{"formula": "Al10MoW", "sg": "No. 149", "case": "Sn incorporated on the Al sublattice (site 3 of 5), site fraction 1/30", "xc": "PBE", "substitution energy [eV]": 1.14}
{"formula": "In2CaSi2", "sg": "No. 3", "case": "Ge incorporated on the Si sublattice (5-fold site), site fraction 1/12", "xc": "SevenNet-l3i5 (machine-learned potential)", "substitution energy [eV]": -0.60}
{"formula": "Nb2PbSrO6", "sg": "No. 123", "case": "In incorporated on the Pb sublattice, site fraction 1/4", "xc": "PBE", "substitution energy [eV]": -0.87}
{"formula": "alpha-tin(II) oxide", "sg": "No. 129", "case": "Cu incorporated on the Sn sublattice, (001)-oriented, in-plane biaxial strain of -0.75%, 1 of 16 sites doped", "xc": "r²SCAN", "remark": "doubtful: it includes the strain energy of another functional's geometry", "substitution energy [eV]": 1.64}
{"formula": "MoTe4Br", "sg": "No. 2", "case": "P incorporated on the Te sublattice (site 1 of 4), site fraction 1/16", "xc": "LDA", "remark": "doubtful: it includes the strain energy of another functional's geometry", "substitution energy [eV]": 0.87}
{"formula": "Ti4Si3Ge", "sg": "Fmmm", "case": "Sb substituting for Ge, 1 in 4", "xc": "vdW-DF-cx", "remark": "doubtful: it includes the strain energy of another functional's geometry", "substitution energy [eV]": 1.05}
{"formula": "Ta2SrBaO6", "sg": "No. 123", "case": "F incorporated on the O sublattice (site 1 of 3), site fraction 1/24", "xc": "r²SCAN+D3(BJ)", "substitution energy [eV]": 1.78}
{"formula": "Zr2TiSiO8", "sg": "I-4m2", "case": "Bi substituting for Ti, 1 in 4", "xc": "PBE", "substitution energy [eV]": 8.16}
{"formula": "manganous oxide (MnO)", "sg": "No. 166", "case": "N incorporated on the O sublattice, site fraction 1/14", "xc": "LAK", "remark": "doubtful: it includes the strain energy of another functional's geometry", "substitution energy [eV]": 3.94}
{"formula": "HfZrO4", "sg": "Pc", "case": "S substituting for O (site 4 of 4), 1 in 16", "xc": "PBEsol", "substitution energy [eV]": 4.72}
{"formula": "MoWO6", "sg": "No. 103", "case": "vanadium incorporated on the W sublattice, site fraction 1/4", "xc": "LAK", "remark": "doubtful: it includes the strain energy of another functional's geometry", "substitution energy [eV]": 2.09}
{"formula": "Cd2AsP3", "sg": "No. 5", "case": "In incorporated on the Cd sublattice, site fraction 1/8", "xc": "PBEsol", "substitution energy [eV]": 0.44}
{"formula": "Zn2SiO4", "sg": "I-42d", "case": "Cu substituting for Zn, 1 in 8", "xc": "PET-OMat-S (machine-learned potential)", "substitution energy [eV]": 2.51}
{"formula": "SnHfS2Se2", "sg": "No. 156", "case": "Fe incorporated on the Sn sublattice, site fraction 1/4", "xc": "LDA", "remark": "doubtful: it includes the strain energy of another functional's geometry", "substitution energy [eV]": 0.56}
{"formula": "Li3PS4", "sg": "Fmm2", "case": "Si substituting for P, under -0.75% of biaxial strain in the (110) plane (on the ordered crystal's own axes), 1 in 4", "xc": "PBE", "substitution energy [eV]": 0.08}
{"formula": "VTaC2", "sg": "No. 166", "case": "Zr incorporated on the Ta sublattice, site fraction 1/7", "xc": "SevenNet-l3i5 (machine-learned potential)", "substitution energy [eV]": -0.30}
{"formula": "hexagonal rhenium diboride", "case": "Se incorporated on the B sublattice, site fraction 1/16", "xc": "TPSS", "remark": "doubtful: it includes the strain energy of another functional's geometry", "substitution energy [eV]": 5.21}
{"formula": "Hf3WAl2C2", "sg": "P3m1", "case": "P substituting for C (next to 3 Hf and 3 W), 1 in 8", "xc": "PBEsol", "substitution energy [eV]": 0.96}
{"formula": "NbTaK2O6", "sg": "No. 225", "case": "Ca incorporated on the K sublattice, site fraction 1/6", "xc": "PBE", "substitution energy [eV]": -1.82}
{"formula": "ZrSiC2", "sg": "No. 186", "case": "La incorporated on the Zr sublattice, site fraction 1/8", "xc": "PBE", "substitution energy [eV]": 2.72}
{"formula": "HfC", "sg": "P63mc", "case": "N substituting for C (5-fold site), 1 in 16", "xc": "WC", "remark": "doubtful: it includes the strain energy of another functional's geometry", "substitution energy [eV]": -2.61}
{"formula": "TiSiC2", "sg": "No. 156", "case": "P incorporated on the C sublattice (next to 1 Si and 3 Ti), biaxially strained by -1.5% in the ordered crystal's own (0001) plane, 1 out of 16", "xc": "PBEsol", "substitution energy [eV]": 1.09}
{"formula": "Al2GaInSb4", "sg": "No. 1", "case": "Cd incorporated on the In sublattice, site fraction 1/4", "xc": "MACE-MPA-0 (machine-learned potential)", "substitution energy [eV]": 0.19}
{"formula": "Sn2S3Se", "sg": "No. 156", "case": "Br incorporated on the S sublattice (site 3 of 3), site fraction 1/12", "xc": "PBE+D3(BJ)", "substitution energy [eV]": -0.04}
{"formula": "SnGe3SSe3", "sg": "No. 6", "case": "Bi incorporated on the Se sublattice (next to 2 Ge and 1 Sn), site fraction 1/12", "xc": "r²SCAN+rVV10", "remark": "doubtful: it includes the strain energy of another functional's geometry", "substitution energy [eV]": 1.87}
{"formula": "cubic strontium titanium trioxide", "sg": "No. 221", "case": "N incorporated on the O sublattice, site fraction 1/24", "xc": "PBE", "remark": "doubtful: it includes the strain energy of another functional's geometry", "substitution energy [eV]": 5.14}
{"formula": "MoTiPdS6", "sg": "No. 8", "case": "Sb incorporated on the S sublattice (site 1 of 6), site fraction 1/30", "xc": "PET-OMAD-S (machine-learned potential)", "remark": "doubtful: it includes the strain energy of another functional's geometry", "substitution energy [eV]": 0.91}
{"formula": "Ga2Th", "sg": "No. 191", "case": "Ta incorporated on the Th sublattice, site fraction 1/8", "xc": "PBEsol", "substitution energy [eV]": 3.35}
{"formula": "InAl3O6", "sg": "R3", "case": "Si substituting for Al (site 1 of 3), 1 in 12", "xc": "r²SCAN", "remark": "doubtful: it includes the strain energy of another functional's geometry", "substitution energy [eV]": 3.97}
{"formula": "GeSi2N4", "sg": "Pm", "case": "C substituting for N (site 3 of 8), 1 in 16", "xc": "PBEsol", "substitution energy [eV]": 3.46}
{"formula": "LaBa2SbO6", "sg": "No. 148", "case": "Mg incorporated on the La sublattice, site fraction 1/4", "xc": "SevenNet-l3i5 (machine-learned potential)", "substitution energy [eV]": 3.95}
{"formula": "Ge5SiN8", "sg": "I-4", "case": "Ga substituting for Ge (site 1 of 2), 1 in 10", "xc": "MACE-MPA-0 (machine-learned potential)", "substitution energy [eV]": 0.03}